HfGeSe in P4/nmm | HSE06 + spin-orbit coupling | undoped conductivity over relaxation time (300 K) 83 ×10¹⁸ per Ω m s | undoped conductivity over relaxation time (600 K) 130 ×10¹⁸ per Ω m s | undoped conductivity over relaxation time (900 K) 170 ×10¹⁸ per Ω m s
Nb3S5 in P1 | r2SCAN + spin-orbit coupling (remark: The undoped crystal's own electrons and holes change the coefficient by 10 μV/K or more up to 10²⁰ per cm³ at 300 K, up to 10²⁰ at 600 K and up to 10²⁰ at 900 K, and the second set's often at heavier doping and lower temperature too. Those values hang on the overlap, and on giving electrons and holes the same relaxation time. r2SCAN can close a real gap. HSE06 gives these bands no gap) | undoped conductivity over relaxation time (best conducting, 300 K) 7.4 ×10¹⁸ per Ω m s | undoped conductivity over relaxation time (best conducting, 600 K) 12 ×10¹⁸ per Ω m s | undoped conductivity over relaxation time (best conducting, 900 K) 16 ×10¹⁸ per Ω m s | undoped conductivity over relaxation time (second, 300 K) 5.8 ×10¹⁸ per Ω m s | undoped conductivity over relaxation time (second, 600 K) 10 ×10¹⁸ per Ω m s | undoped conductivity over relaxation time (second, 900 K) 14 ×10¹⁸ per Ω m s